the elementary step CH3CH(CH2)NH2* + * → CH2CH(CH2)NH2* + H* on NiAl(100) with Al termination was studied in harmonic transition-state theory on RPBE//rev-vdW-DF2, where its log10 of the forward rate constant in s⁻¹ at 200 °C equals -3.6, its log10 of the forward rate constant in s⁻¹ at 300 °C equals -0.8, its log10 of the forward rate constant in s⁻¹ at 400 °C equals 1.1 and its log₁₀(k_−1/s⁻¹), reverse step, per site with θ = 1 for each reacting adsorbate, T = 300 °C equals -2.5. Si2H6* → SiH3SiH2* + H* on Rh(111) already carrying 11.9 × 10¹⁴ F adatoms/cm² (1.01 nm² surface supercell) was studied in harmonic transition-state theory on RPBE//rev-vdW-DF2 (remark: an adsorbed state may be short-lived; it may split as it lands; the saddle has no imaginary mode on a rigid slab; may be too fast, as any rise to the separated fragments isn't counted; a reactant or product has no intact minimum; the reactant is unbound in this method, so this means little), where its log10 of the forward rate constant in s⁻¹ at 200 °C equals 10.7, its log10 of the forward rate constant in s⁻¹ at 300 °C equals 11.1 and its log10 of the forward rate constant in s⁻¹ at 400 °C equals 11.3. the reaction AlH(CH3)Cl* → AlHCl* + CH3* on Al/Cu-terminated θ-CuAl2(101) was studied in harmonic transition-state theory on rev-vdW-DF2 (remark: this method missed its lab check on barriers), where its log10 of the forward rate constant in s⁻¹ at 200 °C equals 6.8, its log10 of the forward rate constant in s⁻¹ at 300 °C equals 7.8, its log10 of the forward rate constant in s⁻¹ at 400 °C equals 8.5, its log₁₀(k_−1/s⁻¹), reverse step, per site with θ = 1 for each reacting adsorbate, T = 300 °C equals 8.5 and its log10 of the probability of reaction per surface impingement from the gas at 300 °C equals 0.0. the elementary step CCCH2CH2C(O)O* + * → CCCH2CHC(O)O* + H* on Ir(100) was studied in harmonic transition-state theory on rev-vdW-DF2 (remark: this method missed its lab check on barriers), where its log10 of the forward rate constant in s⁻¹ at 200 °C equals 4.0, its log10 of the forward rate constant in s⁻¹ at 300 °C equals 5.5, its log10 of the forward rate constant in s⁻¹ at 400 °C equals 6.6 and its log₁₀(k_−1/s⁻¹), reverse step, per site with θ = 1 for each reacting adsorbate, T = 300 °C equals 5.1. Within harmonic transition-state theory on optB88-vdW//rev-vdW-DF2, the elementary step Mo((CH3)3CN)2Cl2* → Mo(CH3C(CH2)(CH3)N)((CH3)3CN)Cl2* + H* on an Al-precovered (14.3 nm⁻²) Mo(110) slab (1.75 nm² surface supercell) (remark: the same calculation in rev-vdW-DF2 missed its lab check on clean surfaces' barriers; an adsorbed state may be short-lived; it may split as it lands; may be too fast, as any rise to the separated fragments isn't counted) is found to have a log10 of the forward rate constant in s⁻¹ at 200 °C of 3.5, a log10 of the forward rate constant in s⁻¹ at 300 °C of 5.1 and a log10 of the forward rate constant in s⁻¹ at 400 °C of 6.3. splitting of CCHCHC(O)CCHCHC* into co-products CCHCHCCO* and CHCHC* on the (111) face of platinum was studied in harmonic transition-state theory on r2SCAN+rVV10//rev-vdW-DF2 (remark: the same calculation in rev-vdW-DF2 missed its lab check on barriers), where its log10 of the forward rate constant in s⁻¹ at 200 °C equals -0.2, its log10 of the forward rate constant in s⁻¹ at 300 °C equals 2.3, its log10 of the forward rate constant in s⁻¹ at 400 °C equals 4.1 and its log₁₀(k_−1/s⁻¹), reverse step, per site with θ = 1 for each reacting adsorbate, T = 300 °C equals -1.5. Within harmonic transition-state theory on optB88-vdW//rev-vdW-DF2, the decomposition of adsorbed Al(CH3CH(CH2)CH3)3Cl to adsorbed Al(CH3CH(CH2)CH3)3 and adsorbed Cl on IrAl(110) terminated by both Al and Ir (remark: the same calculation in rev-vdW-DF2 missed its lab check on barriers; a bond is so stretched that an adsorbate may be little more than its pieces; the saddle has no imaginary mode on a rigid slab; the barrier may be too low, as DFT didn't follow the whole path) is found to have a log10 of the forward rate constant in s⁻¹ at 200 °C of 8.3, a log10 of the forward rate constant in s⁻¹ at 300 °C of 9.2 and a log10 of the forward rate constant in s⁻¹ at 400 °C of 9.8. Within harmonic transition-state theory on RPBE//rev-vdW-DF2, the reaction tmm* → CH2CCH2* + CH2* on Hf/N-terminated HfN(100) (tmm: trimethylenemethane) is found to have a log10 of the forward rate constant in s⁻¹ at 200 °C of -8.6, a log10 of the forward rate constant in s⁻¹ at 300 °C of -4.8, a log10 of the forward rate constant in s⁻¹ at 400 °C of -2.1 and a log₁₀(k_−1/s⁻¹), reverse step, per site with θ = 1 for each reacting adsorbate, T = 300 °C of 5.7. Within harmonic transition-state theory on RPBE//rev-vdW-DF2, the reaction H2* + Cl* → HCl* + H* on Si-terminated HfSi(210) (axes b < c < a) (remark: freeing the products takes more than this barrier; a reactant or product has no intact minimum) is found to have a log10 of the site-normalized forward rate constant in s⁻¹ at unit coverages, 200 °C of -3.3, a log10 of the site-normalized forward rate constant in s⁻¹ at unit coverages, 300 °C of -0.5 and a log10 of the site-normalized forward rate constant in s⁻¹ at unit coverages, 400 °C of 1.5. the reaction H2* → 2 H* on Si-precovered (13.0 nm⁻²), Si-terminated NiSi2(111) (1.15 nm² surface supercell) was studied in harmonic transition-state theory on optB88-vdW//rev-vdW-DF2 (remark: the same calculation in rev-vdW-DF2 missed its lab check on clean surfaces' barriers; the surface itself rearranges), where its log10 of the forward rate constant in s⁻¹ at 200 °C equals 4.6, its log10 of the forward rate constant in s⁻¹ at 300 °C equals 5.5, its log10 of the forward rate constant in s⁻¹ at 400 °C equals 6.2, its log₁₀(k_−1/s⁻¹), reverse step, per site with θ = 1 for each reacting adsorbate, T = 300 °C equals 3.2 and its log10 of the probability of reaction per surface impingement from the gas at 300 °C equals -6.0. the reaction SiH4* → SiH3* + H* on Si-terminated tetragonal MoSi2(112) precovered with 2.4 (CH3)3CN per nm² (1.65 nm² surface supercell) was studied in harmonic transition-state theory on optB88-vdW//rev-vdW-DF2 (remark: the same calculation in rev-vdW-DF2 missed its lab check on clean surfaces' barriers), where its log10 of the forward rate constant in s⁻¹ at 200 °C equals -0.3, its log10 of the forward rate constant in s⁻¹ at 300 °C equals 1.6, its log10 of the forward rate constant in s⁻¹ at 400 °C equals 3.0, its log₁₀(k_−1/s⁻¹), reverse step, per site with θ = 1 for each reacting adsorbate, T = 300 °C equals -2.7 and its log10 of the reactive sticking coefficient at 300 °C, neglecting site blocking by the layer equals -9.4. CO dissociation to C* + O* on Ni/Si-terminated NiSi(111) at 8.6 CO nm⁻² precoverage (1.16 nm² surface supercell) was studied in harmonic transition-state theory on RPBE//rev-vdW-DF2 (remark: the layer rearranges into a higher form than its reference, and a lower one may exist; the barrier may be far too high, as the path may not begin at the reactant's lowest pose; the surface itself rearranges), where its log10 of the forward rate constant in s⁻¹ at 200 °C equals -3.8, its log10 of the forward rate constant in s⁻¹ at 300 °C equals -1.0 and its log10 of the forward rate constant in s⁻¹ at 400 °C equals 1.1. Within harmonic transition-state theory on optB88-vdW//rev-vdW-DF2, HCHO* → HCO* + H* on Ru(0001) already carrying 11.8 × 10¹⁴ O adatoms/cm² (1.02 nm² surface supercell) (remark: the same calculation in rev-vdW-DF2 missed its lab check on clean surfaces' barriers; the barrier may be too high, as the path starts above the reactants' lowest state) is found to have a log10 of the forward rate constant in s⁻¹ at 200 °C of 7.3, a log10 of the forward rate constant in s⁻¹ at 300 °C of 8.4, a log10 of the forward rate constant in s⁻¹ at 400 °C of 9.2 and a log₁₀(k_−1/s⁻¹), reverse step, per site with θ = 1 for each reacting adsorbate, T = 300 °C of 7.5. *CH2C(C)NH2 → *CHC(C)NH2 + *H on the Co/Si-terminated CoSi2(110) facet was studied in harmonic transition-state theory on optB88-vdW//rev-vdW-DF2 (remark: the same calculation in rev-vdW-DF2 missed its lab check on barriers), where its log10 of the forward rate constant in s⁻¹ at 200 °C equals 9.9, its log10 of the forward rate constant in s⁻¹ at 300 °C equals 10.6, its log10 of the forward rate constant in s⁻¹ at 400 °C equals 11.2 and its log₁₀(k_−1/s⁻¹), reverse step, per site with θ = 1 for each reacting adsorbate, T = 300 °C equals 9.6. SiH2I2(ads) → SiH2I(ads) + I(ads) on Si-terminated RhSi(011), MnP structure with axes b < a < c, at an F precoverage of 10.1 nm⁻² (1.58 nm² surface supercell) was studied in harmonic transition-state theory on optB88-vdW//rev-vdW-DF2 (remark: the same calculation in rev-vdW-DF2 missed its lab check on clean surfaces' barriers; the surface itself rearranges; the layer rearranges into a lower form than its reference; the layer has a lower arrangement that the search missed; the barrier may be too high, as the path starts above the reactants' lowest state; counts from the reactant's rearranged layer; the top may be too high, as its layer is in a higher form than the reactant's; may include a further rebuilding of the surface), where its log10 of the forward rate constant in s⁻¹ at 200 °C equals -22.4, its log10 of the forward rate constant in s⁻¹ at 300 °C equals -16.4 and its log10 of the forward rate constant in s⁻¹ at 400 °C equals -12.2. the reaction SiClCH3* → SiCH3* + Cl* on Si/Ti-terminated C54-TiSi2(131) (axes a < b < c) was studied in harmonic transition-state theory on optB88-vdW//rev-vdW-DF2 (remark: the same calculation in rev-vdW-DF2 missed its lab check on barriers), where its log10 of the forward rate constant in s⁻¹ at 200 °C equals 11.6, its log10 of the forward rate constant in s⁻¹ at 300 °C equals 11.7, its log10 of the forward rate constant in s⁻¹ at 400 °C equals 11.7 and its log₁₀(k_−1/s⁻¹), reverse step, per site with θ = 1 for each reacting adsorbate, T = 300 °C equals 2.9. the reaction Co(acac)2* → Co(CH3C(O)CHC(CH2)O)(acac)* + H* on Co/Si-terminated CoSi(100) precovered with 20.5 Co per nm² (1.56 nm² cell, acac: acetylacetonate) was studied in harmonic transition-state theory on r2SCAN+rVV10//rev-vdW-DF2 (remark: the same calculation in rev-vdW-DF2 missed its lab check on clean surfaces' barriers; the energy of spin polarization is rev-vdW-DF2's; the slab's lower magnetic state isn't used; may be too fast, as any rise to the separated fragments isn't counted; may be off by tenths of an eV, from the treatment of spin; may be bound too weakly, as this method favours another spin), where its log10 of the forward rate constant in s⁻¹ at 200 °C equals 12.9, its log10 of the forward rate constant in s⁻¹ at 300 °C equals 12.8 and its log10 of the forward rate constant in s⁻¹ at 400 °C equals 12.7. Within harmonic transition-state theory on r2SCAN+rVV10//rev-vdW-DF2, the reaction SiI* + H* → HI* + Si* on Si/Ti-terminated Ti5Si3(0001) (remark: the same calculation in rev-vdW-DF2 missed its lab check on barriers; run without spin, with rev-vdW-DF2's change with spin added; the program warned about an electronic state; a much lower path may exist; the path's real top is probably higher; only an estimate, as no saddle converged) is found to have a log10 of the site-normalized forward rate constant in s⁻¹ at unit coverages, 200 °C of -15.0, a log10 of the site-normalized forward rate constant in s⁻¹ at unit coverages, 300 °C of -9.8, a log10 of the site-normalized forward rate constant in s⁻¹ at unit coverages, 400 °C of -6.2 and a log₁₀(k_−1/s⁻¹), reverse step, per site with θ = 1 for each reacting adsorbate, T = 300 °C of 8.8. the dissociation of RuCl2(CO)3* into RuCl2(CO)2* and CO* on the Al-terminated RuAl(100) slab precovered by CH3CH(CH2)CH3 at 1.9 per nm² (1.07 nm² surface supercell) was studied in harmonic transition-state theory on optB88-vdW//rev-vdW-DF2 (remark: the same calculation in rev-vdW-DF2 missed its lab check on clean surfaces' barriers; it may split as it lands; may be too fast, as any rise to the separated fragments isn't counted), where its log10 of the forward rate constant in s⁻¹ at 200 °C equals 1.9, its log10 of the forward rate constant in s⁻¹ at 300 °C equals 3.5 and its log10 of the forward rate constant in s⁻¹ at 400 °C equals 4.7.